DFT results

Q: What does r2SCAN meta-GGA give for KAlCr2O8 (space group P-3m1)?
A: The electron mass (in the ab plane) is 5.7 m_e and the electron mass (along c) is 6.8 m_e.

Q: What does r2SCAN meta-GGA give for InIrO4 (space group P2_1/c)?
A: The mean Bader charge (In) is 2.00 e, the mean Bader charge (Ir) is 2.10 e and the mean Bader charge (O) is -1.03 e.

Task: estimate the r2SCAN meta-GGA result for Pa2MgSb2N2 (space group C2/m).
Answer: energy above hull 39 meV/atom, cohesive energy 5.47 eV/atom, density 8.84 g/cm³ and formation energy with spin-orbit coupling -1.336 eV/atom

Task: estimate the r2SCAN+rVV10 result for NaGeVS3 (space group P21/m).
Answer: hole mass (along b) 0.58 m_e, hole mass (along c) 0.68 m_e and hole mass (normal to the bc plane) 3.9 m_e

Q: What does r2SCAN meta-GGA give for Mg9In4 (space group I4/m)?
A: The states at the Fermi level is 0.37 per eV per atom.

Q: What does r2SCAN+rVV10 give for YbBiBr6 (space group R3)?
A: The nearest neighbours (Yb–Br) is 2.77 Å and the nearest neighbours (Bi–Br) is 2.86 Å.

Task: estimate the r2SCAN+rVV10 result for Cr2SeSBr2 (space group Pmm2).
Answer: magnetisation 0.51 T

Q: What does GW (G0W0 from r2SCAN) give for chalcopyrite BeSiAs2?
A: The calculated least direct gap is 1.96 eV, the quasiparticle weight at valence top is 0.79, the quasiparticle weight at conduction bottom is 0.80, the calculated band gap with spin-orbit coupling is 1.82 eV and the calculated least direct gap with spin-orbit coupling is 1.87 eV.

Q: What does r2SCAN+rVV10 give for Tl3PrY2Te6 (space group C2/m)?
A: The nearest neighbours (Y–Te) is 3.09 Å, the nearest neighbours (Pr–Te) is 3.18 Å and the nearest neighbours (Tl–Te) is 3.39 Å.

Task: estimate the r2SCAN meta-GGA result for Ni4CuZn5 (space group P4/mmm).
Answer: unscreened plasma energy of free electrons 6.41 eV, least unscreened plasma energy over polarisations 5.70 eV, lowest plasmon 12.81 eV, plasmonic quality −ε1/ε2 at 633 nm 0.74, sunlight absorbed by an opaque piece 34 % and daylight through a 10 nm film 36 %

Q: What does r2SCAN+rVV10 give for ordered W0.25Mo0.75Te1.5Se0.5 (space group P3m1)?
A: The calculated band gap is 0.2 eV.

Q: What does r2SCAN meta-GGA give for Bi4Ti3O12 (space group Aea2)?
A: The hole mass (along a) is 3.0 m_e and the hole mass (along c) is 4.2 m_e.

Q: What does r2SCAN meta-GGA give for LaCuGa2Al4 (space group P4/mmm)?
A: The elastic constant (C11) is 139 GPa, the elastic constant (C12) is 54.4 GPa, the elastic constant (C13) is 60.1 GPa, the elastic constant (C33) is 165 GPa, the elastic constant (C44) is 72.2 GPa and the elastic constant (C66) is 57.1 GPa.

Q: What does r2SCAN + SOC give for CdBrF (space group P2_1/m)?
A: The valence spin splitting is 0.00 meV, the valence spin splitting coefficient α is 0.00 eV Å, the conduction spin splitting is 0.00 meV and the conduction spin splitting coefficient α is 0.00 eV Å.

Task: estimate the r2SCAN meta-GGA result for Ba2LaRh4Sb3 (space group P-4m2).
Answer: quadrupole coupling size (La) 122 MHz and highest NQR line (La) 26.1 MHz

Q: What does r2SCAN meta-GGA give for Ta5MoMn4 (space group P4/mmm)?
A: The permittivity at 633 nm (ε1) is 15 and the permittivity at 633 nm (ε2) is 36.

Task: estimate the r2SCAN meta-GGA result for Ba4MnPa3O12 (space group Im-3m).
Answer: unscreened plasma energy of free electrons 0.63 eV, lowest plasmon 0.28 eV, interband onset 4.83 eV, width of clear window above plasmon 4.55 eV, sunlight absorbed by an opaque piece 87 % and daylight through a 10 nm film 94 %

Task: estimate the r2SCAN+rVV10 result for Bi2S3 (bismuth sulphide) (space group R-3c).
Answer: field gradient Vzz (Bi) -0.64 ×10²¹ V/m², field gradient's asymmetry (Bi) 0.00, quadrupole coupling size (Bi) 6.49 MHz, highest NQR line (Bi) 1.08 MHz, field gradient Vzz (S) -6.07 ×10²¹ V/m² and field gradient's asymmetry (S) 0.10

Q: What does r2SCAN meta-GGA give for Li3Pa3VSe8 (space group R-3m)?
A: The calculated band gap is 0.0 eV.

Q: What does r2SCAN meta-GGA give for ZrTi2InC (space group P4/mmm)?
A: The nearest neighbours (Ti–C) is 2.13 Å, the nearest neighbours (Zr–C) is 2.29 Å and the nearest neighbours (Zr–In) is 3.01 Å.

Task: estimate the r2SCAN meta-GGA result for YMgSi (space group Pnma).
Answer: net magnetic moment 0.2 μB per atom

Q: What does r2SCAN meta-GGA give for Ir3Au2In8 (space group Cmmm)?
A: The absorption of a small sphere in water (400 to 700 nm) is 18 μm²/μm³ and the absorption of a small sphere in water (700 to 1350 nm) is 5.6 μm²/μm³.

Task: estimate the r2SCAN meta-GGA result for CrRu3Ir12 (space group P4/mmm).
Answer: volume 14 Å³ per atom

Q: What does r2SCAN meta-GGA give for La2Ni5Cu12 (space group R-3m)?
A: The electrons per atom (filled shells, Cu 3d) is 9.7 and the band centre from the Fermi level (filled shells, Cu 3d) is -3.13 eV.

Task: estimate the HSE06 hybrid DFT result for TlPbTiBr6 (space group P1).
Answer: calculated band gap 2.5 eV

Q: What does r2SCAN+rVV10 give for Cs2CdGeS4 (space group Fddd)?
A: The electron mass (along c) is 0.80 m_e, the electron mass (along b) is 0.88 m_e and the electron mass (along a) is 1.1 m_e.

Task: estimate the r2SCAN+rVV10 result for BaAgCrTe3 (space group P2_1/m).
Answer: mean electron effective mass 0.88 electron masses

Task: estimate the r2SCAN meta-GGA result for NiPt2Sn8 (space group P-1).
Answer: states at the Fermi level 0.35 per eV per atom

Task: estimate the r2SCAN+U result for Sr2CoReO6 (space group R-3).
Answer: sunlight absorbed by an opaque piece 80 %, daylight through a 10 nm film 69 %, width of hyperbolic range 0.00 eV and mean interband ε2 from 800 to 2500 nm 2.3

Task: estimate the r2SCAN meta-GGA result for Mg2FeGe2 (space group C2/m).
Answer: electrons per atom (filled shells, Fe 3d) 6.9, band centre from the Fermi level (filled shells, Fe 3d) -2.47 eV, electrons per atom (filled shells, Ge 4s) 1.6, band centre from the Fermi level (filled shells, Ge 4s) -8.94 eV, electrons per atom (filled shells, Ge 4p) 3.7 and band centre from the Fermi level (filled shells, Ge 4p) -3.26 eV

Task: estimate the r2SCAN+rVV10 result for In2ZrBr6 (space group P2_1/c).
Answer: mean Bader basin volume (In) 30.0 Å³, mean Bader basin volume (Zr) 12.6 Å³ and mean Bader basin volume (Br) 35.7 Å³

Task: estimate the r2SCAN meta-GGA result for V2AlB6 (space group P6/mmm).
Answer: volume 8 Å³ per atom